Simulation summary

Within WC, Pb1 Pd4 Sn1 [#31] is found to have a computed band gap Eg of 0.0 eV. A nanosheet of Ge6 In1 Te8 [#148] (2-layer) was studied in HSE06 hybrid DFT, where its computed band gap Eg equals 0.0 eV. Within optB86b-vdW, a (110)-oriented slab of Ir1 Mg1 Sc2 (thickness ≈ 9 Å, indices referred to the ordered cell, Co substituted for the outermost Ir) is found to have a computed band gap Eg of 0.0 eV. Within r2SCAN+D3(BJ)-ATM+SOC, the (100) Al2 La1 Sc2 surface [#127] (4.3 Å slab) is found to have a computed band gap Eg of 0.0 eV. Within HSE06 hybrid DFT, the (11-20) F3 Hg1 Na1 surface [#161] (8.8 Å slab) is found to have a computed band gap Eg of 4.0 eV. A (11-20)-oriented slab of Cl6 Cr1 Rb1 V1 (thickness of about 9 Å, with substitution of the outermost Cl by Br) was studied in DFT (PBEsol) (remark: doubtful: the gap is so narrow that the bands may be crossed or inverted), where its computed band gap Eg equals 0.1 eV. Li2 Mg1 S2 Se2 Sn1 [#7] was studied in r2SCAN+D3(BJ), where its computed band gap Eg equals 2.7 eV. Within r2SCAN meta-GGA, a (001)-oriented slab of Ag2 Ba3 Sn2 (thickness ≈ 8 Å, indices referred to the ordered cell, Si substituted for the outermost Sn) is found to have a computed band gap Eg of 0.0 eV.